First-principles data

According to SOGGA11, substitutional Pd on the Ag site (8-fold site) in triclinic Mg<sub>3</sub>Ag<sub>3</sub>Zn<sub>2</sub> (#2) (on 1 of 12 sublattice sites) (remark: doubtful: it includes the strain energy of another functional's geometry) has a substitutional energy of -1.03 eV.
At the mBEEF level, Br substituting for Se (site 2 of 3) in Ga8TeSe3S4 (P1) (1 in 6) (remark: doubtful: it includes the strain energy of another functional's geometry) shows a substitutional energy of 1.29 eV.
At the HSE06 level, Al substituting for Ga (site 2 of 3) in Y2Pt3PdGa4 (C222) (1 in 12) shows a substitutional energy of -0.39 eV.
According to PBEsol, substitutional Si on the Sn site in chalcopyrite ZnSnAs<sub>2</sub> (on 1 of 8 sublattice sites) has a substitutional energy of 0.08 eV.
According to AM05, substitutional Fe on the Si site (next to 2 Si and 6 Zr) in C49 ZrSi<sub>2</sub> (on 1 of 36 sublattice sites) (remark: doubtful: it includes the strain energy of another functional's geometry) has a substitutional energy of 1.36 eV.
At the r2SCAN level, substitutional Zn on the Al site (site 2 of 5) in monoclinic ordered In<sub>0.375</sub>Al<sub>0.625</sub>P<sub>0.125</sub>As<sub>0.875</sub> (#8) (on 1 of 15 sublattice sites) shows a substitutional energy of 1.21 eV.
At the PBEsol level, substitutional Zn on the Tl site in cubic NaTl<sub>2</sub>AlF<sub>6</sub> (#225) (on 1 of 8 sublattice sites) shows a substitutional energy of 2.23 eV.
At the GAM level, substitutional Se on the W site (5-fold site) in triclinic La<sub>2</sub>W<sub>2</sub>O<sub>9</sub> (on 1 of 4 sublattice sites) (remark: doubtful: it includes the strain energy of another functional's geometry) shows a substitutional energy of 5.15 eV.
At the PBEsol level, substitutional B on the C site in cubic Zr<sub>3</sub>V<sub>3</sub>C (#227) (on 1 of 4 sublattice sites) shows a substitutional energy of 1.15 eV.
According to r2SCAN, Sn substituting for W (site 1 of 2) in monoclinic WO3 (P21/c) (1 in 8) (remark: doubtful) has a substitutional energy of 6.95 eV.
According to HSE06, substitutional N on the P site (site 3 of 5) in triclinic ordered In<sub>0.75</sub>Al<sub>0.25</sub>P<sub>0.625</sub>As<sub>0.375</sub> (#1) (on 1 of 10 sublattice sites) (remark: doubtful: it includes the strain energy of another functional's geometry) has a substitutional energy of 1.44 eV.
At the r2SCAN level, substitutional Au on the Ag site in hexagonal Sr<sub>7</sub>Ag<sub>3</sub> (#186) (on 1 of 12 sublattice sites) shows a substitutional energy of -1.20 eV.
According to r2SCAN, substitutional Fe on the Ru site in hexagonal RuI<sub>3</sub> (#193) (on 1 of 6 sublattice sites) (remark: doubtful: it includes the strain energy of another functional's geometry) has a substitutional energy of -0.75 eV.
At the r²SCAN-L level, substitutional As on the Ge site (9-fold site) in monoclinic Sc<sub>3</sub>Pd<sub>2</sub>Ge<sub>4</sub> (#12) (on 1 of 12 sublattice sites) (remark: doubtful: it includes the strain energy of another functional's geometry) shows a substitutional energy of -0.34 eV.
According to r2SCAN, substitutional Ag on the Cu site in trigonal AuCu (#164) (on 1 of 18 sublattice sites) has a substitutional energy of -0.11 eV.
According to PBEsol, substitutional Bi on the W site in tetragonal WGe<sub>2</sub> (#139) (on 1 of 9 sublattice sites) has a substitutional energy of 4.16 eV.
At the r2SCAN level, substitutional Mg in Si-III (on 1 of 64 sublattice sites) shows a substitutional energy of 1.24 eV.
At the MACE-MPA-0 (machine-learned potential) level, substitutional Cu on the Cd site (site 4 of 4) in triclinic ordered Cd<sub>0.8</sub>Hg<sub>0.2</sub>Se<sub>0.2</sub>Te<sub>0.8</sub> (#1) (on 1 of 12 sublattice sites) shows a substitutional energy of 0.74 eV.
According to optB88-vdW, substitutional Cr on the Pt site in fluorite-type PtAl<sub>2</sub> (#225) (on 1 of 8 sublattice sites) (remark: doubtful: it includes the strain energy of another functional's geometry) has a substitutional energy of 4.40 eV.
According to vdW-DF-cx, Al substituting for Bi (site 1 of 2) in rhombohedral BaBiO3 (R-3) (1 in 8) (remark: doubtful: it includes the strain energy of another functional's geometry) has a substitutional energy of -3.51 eV.
At the MACE-MPA-0 (machine-learned potential) level, substitutional Cu on the Co site (next to 4 B, 2 Co and 9 Fe) in orthorhombic Fe<sub>3</sub>Co<sub>4</sub>NiB<sub>4</sub> (#38) (on 1 of 12 sublattice sites) shows a substitutional energy of 0.82 eV.
According to PBEsol, substitutional B on the Zn site in orthorhombic MgZnRhO<sub>4</sub> (#74) (on 1 of 4 sublattice sites) (remark: doubtful) has a substitutional energy of -1.52 eV.
At the PET-OMat-S (machine-learned potential) level, substitutional Zn on the Ni site (next to 4 Co, 4 Fe and 4 Ni) in tetragonal MnFeCo<sub>2</sub>Ni<sub>4</sub> (#99) (on 1 of 16 sublattice sites) shows a substitutional energy of 0.04 eV.
According to BLYP, substitutional Ca on the Ba site (14-fold site) in rhombohedral Ba<sub>3</sub>Ag<sub>2</sub> (#148) (on 1 of 18 sublattice sites) (remark: doubtful: it includes the strain energy of another functional's geometry) has a substitutional energy of -0.10 eV.
At the r²SCAN+SOC level, Pb substituting for Rh in Ca2Rh (Fm-3m) (1 in 16) shows a substitutional energy of -1.59 eV.
According to r2SCAN, substitutional Pb on the Ga site (site 2 of 3) in orthorhombic Y<sub>2</sub>PdAu<sub>3</sub>Ga<sub>4</sub> (#21) (on 1 of 12 sublattice sites) has a substitutional energy of 1.12 eV.
According to HSE06, substitutional In on the Pd site in monoclinic ScPdNiSi<sub>3</sub> (#12) (on 1 of 8 sublattice sites) (remark: doubtful: it includes the strain energy of another functional's geometry) has a substitutional energy of 1.84 eV.
According to r2SCAN, Co substituting for Pd (8-fold site) in Ti3Pd4 (R-3) (1 in 16) has a substitutional energy of 0.52 eV.
At the r2SCAN level, Cs substituting for Fr in Fr2AgAsBr6 (Fm-3m) (1 in 8) shows a substitutional energy of -0.12 eV.
According to rMS-RPBEl, substitutional Ta on the Nb site in trigonal HfNbTe<sub>4</sub> (#164) (on 1 of 4 sublattice sites) (remark: doubtful: it includes the strain energy of another functional's geometry) has a substitutional energy of 0.35 eV.
At the PBEsol+D3(BJ) level, substitutional Ga on the Ge site in spinel Mg<sub>2</sub>GeO<sub>4</sub> (on 1 of 8 sublattice sites) shows a substitutional energy of 2.16 eV.
According to r²SCAN+SOC, substitutional Cd on the Ag site (next to 6 Ag and 6 Pd) in tetragonal Pd<sub>4</sub>Ag<sub>5</sub> (#139) (on 1 of 15 sublattice sites) (remark: doubtful: it includes the strain energy of another functional's geometry) has a substitutional energy of -0.80 eV.